DFT results

Crystal; Symmetry; System; Theory; Remark; Result; experiment
monoclinic lanthanum dititanate; -; -; DFT-r2SCAN; -; "largest longitudinal piezoelectric stress coefficient 4.34 C/m²; largest longitudinal piezoelectric strain coefficient 22.5 pC/N; largest longitudinal piezoelectric voltage coefficient 40.5 mV m/N; largest piezoelectric shear coefficient 22.1 pC/N; hydrostatic piezoelectric coefficient 12.6 pC/N; largest coupling of a longitudinal thickness vibration 14.9 %"; -
Cd17Ge2Te17; Pmm2; -; r2SCAN+rVV10; -; bulk modulus 43 GPa; -
Mg2Ag3In; P-3m1; -; G0W0 from r2SCAN; -; "lifetime of electrons at 2 eV by G0W0 18.3 fs; inelastic mean free path of electrons at 2 eV by G0W0 20.0 nm; inelastic mean free path of electrons at 5 eV by G0W0 3.9 nm; lifetime of holes at 2 eV by G0W0 11.0 fs; inelastic mean free path of holes at 2 eV by G0W0 12.1 nm"; -
germanium nitride; R-3m; -; HSE06+D3; -; energy of formation -0.12 eV/atom; Ge3N4 (phase not stated): formation enthalpy = -68.2 kJ/mol (298 K)
Sc3TeS; P21/m; -; Ziman's formula (on r2SCAN's electron-phonon coupling, with PBEsol's spin-orbit correction); -; rise of the phonon-limited resistivity with temperature at 300 K in r2SCAN, with any correction for spin-orbit coupling 0.368 % per K; -
LuSi3O; P-3m1; -; DFT-HSE06; -; calculated least direct gap 1.63 eV; -
Li2LaScCd2Sb4; P-3m1; temperature: 300, bands: hse06; Boltzmann transport with scattering in proportion to the density of states (r2SCAN's bands fitted to HSE06's, with spin-orbit coupling); -; Seebeck coefficient without doping at 300 K, with scattering in proportion to the density of states 148 μV/K; -
thorium dicarbide; I4/mmm; -; DFT-r2SCAN; -; energy of formation -0.36 eV/atom; ThC2 (α, monoclinic, C2/c): formation enthalpy = -117 kJ/mol
beta-SeO2; Pmc21; (100) surface; r2SCAN+rVV10; -; surface energy 0.43 J/m2; -
(131)-oriented Sr3Ag8TiNb3O13 surface; C2; -; r2SCAN+rVV10; -; surface energy 1.30 J/m2; -
AlSiCN; P3m1; -; r2SCAN+U; -; volume 10.4 Å³/atom; -
IrP2; C2/c; -; DFT-HSE06; -; calculated band gap 1.05 eV; IrP2 (arsenopyrite, P21/c): optical gap = 1.0 eV (powder, 295 K, approximate, diffuse reflectance)
InAlSe3; Cm; -; evGW0; -; calculated band gap 2.29 eV; -
Na2HgSiS4; I-4; -; r2SCAN+rVV10; -; volume 23.8 Å³/atom; -
Ba2CaMg2As2F4; I4/mmm; gap: HSE06, wavelength: 193, thickness: 500; DFT-r2SCAN; -; calculated Kane energy of the transition across the least direct gap 0.00 eV; -
(211)-oriented BiSF surface; P4/nmm; -; DFT-PBEsol; -; ionization energy 5.81 eV; -
InSnBi2; P-4m2; -; linear response in r2SCAN; -; electron-phonon coupling λ in r2SCAN 0.42; -
2H-molybdenum ditelluride; -; -; DD-RSH-CAM with spin-orbit coupling; -; calculated excess of the least direct gap over the band gap by DD-RSH-CAM 0.15 eV; -
YBiGaSbO7; Imma; -; DFT-r2SCAN; -; energy of formation -2.19 eV/atom; -
Ba2PbBiO6; R-3; -; r2SCAN+rVV10; -; "least plasma energy over polarisations 3.42 eV; ratio of the second-greatest to the greatest of the three principal plasma energies 0.97; share of sunlight that a flat surface absorbs 66 %; transmittance of daylight through a film 200 nm thick 31 %; plasmonic quality −ε1/ε2 at 555 nm 0.00; reflectance at 555 nm 10 %"; -
Ca4Nb2O9; P3c1; -; DFT-r2SCAN; -; calculated band gap 3.94 eV; -
KCu2Se2; I4/mmm; -; r2SCAN+rVV10, for the best-conducting or the mean polarisation; -; energy of the lowest plasmon for the best-conducting or the mean polarisation 1.55 eV; -
(100)-oriented Ta2VN5 surface; Cmcm; -; DFT-r2SCAN; -; surface energy 1.13 J/m2; -
K2RuSn4; I4/mcm; -; DFT-r2SCAN; -; "density 4.25 g/cm³; cohesive energy 3.22 eV/atom; states at Fermi level 0.553 per eV per atom"; -
Ba2SrPbMn3O10; Cmc21; -; DFT-r2SCAN; -; "largest atomic moment 2.42 μB; magnetisation 0.00 T; lead of parallel spins over the best other order -25 meV per magnetic atom"; -
Ge2O3F2; C2/c; -; DFT-HSE06; -; calculated band gap 3.68 eV; -
TlInGaI3; P21/m; (001) surface; r2SCAN+rVV10; perhaps lowered by a distortion; surface energy 0.26 J/m2; -
CO2; Pa-3; element: C, hole: whole; r2SCAN, with a whole hole; -; "first inflection of the C K edge with a whole hole 289.6 eV; first peak of the C K edge with a whole hole 290.0 eV; cross-section at the first peak of the C K edge with a whole hole 19.513 Mb; tallest peak of the C K edge with a whole hole 290.0 eV"; -
TiV2O7; R-3; -; r2SCAN+U+rVV10; -; volume 14.8 Å³/atom; -
TiMoS4; P-3m1; temperature: 300, bands: hse06; Boltzmann transport at a constant relaxation time (r2SCAN's bands fitted to HSE06's, with spin-orbit coupling); -; Seebeck coefficient without doping at 300 K -21 μV/K; -
Mg3VO4; P2/c; -; r2SCAN+U; -; "density 4.11 g/cm³; energy above competing phases 4 meV/atom"; -
dysprosium cobaltite; R-3c; -; DFT-r2SCAN; -; energy of formation -2.60 eV/atom; -